Calculated properties

- rutile SnO2 (space group P42/mnm), Al on Sn's site next to Al on Sn's site, charge -1, spin 1/2, about Cs symmetry, nucleus: Sn with 6 O at 2.06 to 2.09 Å, 4.67 Å from the atom with the most spin: DFT-HSE06 (remark: the isotropic part lacks core polarization) principal ¹¹⁹Sn hyperfine value (smallest in size) 17.6 MHz, principal ¹¹⁹Sn hyperfine value (middle in size) 17.6 MHz, principal ¹¹⁹Sn hyperfine value (largest in size) 19.1 MHz